{"formula": "BeCu2SnTe4", "sg": "I-42m", "xc": "r²SCAN+rVV10", "formation energy [eV/atom]": -0.22}
{"formula": "BaAg2SiS4", "sg": "I222", "xc": "HSE06 hybrid DFT", "remark": "doubtful", "formation energy [eV/atom]": -1.05}
{"formula": "SnCSi", "sg": "P-3m1", "xc": "r2SCAN meta-GGA", "formation energy [eV/atom]": 0.43}
{"formula": "AuCuF6", "sg": "R-3", "xc": "r²SCAN+SOC", "formation energy [eV/atom]": -1.36}
{"formula": "Zr4Ta4HgAu3", "sg": "I4mm", "xc": "DFT-LDA", "remark": "doubtful: it includes the strain energy of another functional's geometry", "formation energy [eV/atom]": -0.29}
{"formula": "SrZnSn", "sg": "P63/mmc", "xc": "r2SCAN meta-GGA", "formation energy [eV/atom]": -0.62}
{"formula": "VTaNb", "sg": "I4mm", "xc": "HSE06 hybrid DFT", "formation energy [eV/atom]": 0.03}
{"formula": "ZnInAlSe3S", "sg": "P1", "xc": "DFT (PBEsol)", "formation energy [eV/atom]": -0.72}
{"formula": "Sr2MnO3", "sg": "Immm", "xc": "DFT-LDA", "remark": "doubtful: it includes the strain energy of another functional's geometry", "formation energy [eV/atom]": -2.66}
{"formula": "ordered BaZn0.5Cd0.5", "sg": "P4/mmm", "xc": "PET-OMat-S (machine-learned potential)", "formation energy [eV/atom]": -0.25}
{"formula": "CsTlCu2Br4", "sg": "I222", "xc": "r2SCAN meta-GGA", "formation energy [eV/atom]": -1.00}
{"formula": "LuSc3O6", "sg": "R3", "xc": "r²SCAN+rVV10", "formation energy [eV/atom]": -3.89}
{"formula": "Rb2PdO2", "sg": "Immm", "xc": "DFT (PBEsol)", "formation energy [eV/atom]": -1.04}
{"formula": "PtAg4Sn", "sg": "C2/m", "xc": "PET-OMat-S (machine-learned potential)", "formation energy [eV/atom]": -0.06}
{"formula": "Sr4Zr3PbO12", "sg": "Im-3m", "xc": "DFT (PBEsol)", "formation energy [eV/atom]": -2.92}
{"formula": "Al4Se3STe2", "sg": "C2", "xc": "r²SCAN+SOC", "formation energy [eV/atom]": -0.70}
{"formula": "KTiO3", "sg": "C2/m", "xc": "vdW-DF-cx", "formation energy [eV/atom]": -2.58}
{"formula": "Pd3Al", "sg": "P63/mmc", "xc": "DFT-LDA", "remark": "doubtful: it includes the strain energy of another functional's geometry", "formation energy [eV/atom]": -0.62}
{"formula": "Mg4RhPd", "sg": "P4/mmm", "xc": "r2SCAN meta-GGA", "formation energy [eV/atom]": -0.47}
{"formula": "ordered Si0.75Sn0.25", "sg": "Pm-3m", "xc": "DFT-LDA", "formation energy [eV/atom]": 0.55}
{"formula": "Al7P2AsSb4", "sg": "R3m", "xc": "r2SCAN meta-GGA", "formation energy [eV/atom]": -0.38}
{"formula": "Mo4ZnInC2", "sg": "P-6m2", "xc": "DFT (PBEsol)", "formation energy [eV/atom]": -0.06}
{"formula": "ScSeCl", "sg": "Pmmn", "xc": "SevenNet-l3i5+D3(BJ) (machine-learned potential)", "formation energy [eV/atom]": -1.95}
{"formula": "LiPbN", "sg": "P63mc", "xc": "HSE06 hybrid DFT", "remark": "doubtful: it includes the strain energy of another functional's geometry", "formation energy [eV/atom]": 0.04}